Calculated properties

Hf3TiO8 (I-42m), -1.2% uniaxial strain along [110] / r²SCAN / mean lateral strain ε_lat: 0.626 %
PtCoOSe (R3m), +3% uniaxial strain along [11-20] / GGA-PBE / mean lateral strain ε_lat: -0.869 %
Rb4Au7Sn2 (R-3m), +0.75% uniaxial strain along [0001] / r²SCAN / mean lateral strain ε_lat: -0.288 %
HfO2 (P42/nmc), +3% uniaxial strain along [001] / GGA-PBEsol / mean lateral strain ε_lat: -0.304 %
beta-Fe2PO5, +0.5% uniaxial strain along [110] / r²SCAN / mean lateral strain ε_lat: -0.173 %
Sc2CuS3Se (P-6m2), +1.5% uniaxial strain along [11-20] / PBE+D3(BJ) / mean lateral strain ε_lat: -0.526 %
Ru2Ir2Co (R3m), +3% uniaxial strain along [0001] / GGA-PBEsol / mean lateral strain ε_lat: -0.473 %
YSc3O6 (R3), +0.8% uniaxial strain along [0001] / GGA-PBEsol / mean lateral strain ε_lat: -0.124 %
wurtzite lithium bromide, -1.5% uniaxial strain along [1-100] / GGA-PBEsol / mean lateral strain ε_lat: 0.564 %
La2RuAlO6 (I4/m), -1.2% uniaxial strain along [001] / GGA-PBE / mean lateral strain ε_lat: 0.435 %
pyrolusite (manganese(IV) oxide), +1% uniaxial strain along [001] / GGA-PBEsol / mean lateral strain ε_lat: -0.292 %
In6P3As2Sb (P-4m2), -3.6% uniaxial strain along [110] / GGA-PBEsol / mean lateral strain ε_lat: 1.347 %
TaSnPtS6 (P3m1), -2% uniaxial strain along [1-100] / rev-vdW-DF2 / mean lateral strain ε_lat: 0.644 %
HfWN2 (P-6m2), -1.6% uniaxial strain along [0001] / GGA-PBE / mean lateral strain ε_lat: 0.444 %
Ru4GeSi3 (R3), +3% uniaxial strain along [0001] / GGA-PBEsol / mean lateral strain ε_lat: -0.706 %
Ga8Te2Se5S (P3m1), -1% uniaxial strain along [11-20] / PBE+D3(BJ) / mean lateral strain ε_lat: 0.225 %
wurtzite SiGe (P63mc), -2.25% uniaxial strain along [1-100] / GGA-PBEsol / mean lateral strain ε_lat: 0.436 %
Sr2ZrRuO6 (I4/m), -1% uniaxial strain along [001] / GGA-PBE / mean lateral strain ε_lat: 0.273 %
Ag6TeSe5 (P3m1), -1.5% uniaxial strain along [0001] / GGA-PBEsol / mean lateral strain ε_lat: 0.481 %
anatase-type tin(IV) oxide, -2% uniaxial strain along [110] / GGA-PBEsol / mean lateral strain ε_lat: 0.810 %
Cs6OCl4 (R-3c), +1% uniaxial strain along [0001] / GGA-PBEsol / mean lateral strain ε_lat: -0.260 %
Tl2In2IClBr2 (P4mm), -1.2% uniaxial strain along [110] / GGA-PBE / mean lateral strain ε_lat: 0.288 %
LaFeSi (P4/nmm), -1.5% uniaxial strain along [001] / GGA-PBEsol / mean lateral strain ε_lat: 0.232 %
wurtzite GaSb (P63mc), -0.5% uniaxial strain along [11-20] / GGA-PBEsol / mean lateral strain ε_lat: 0.123 %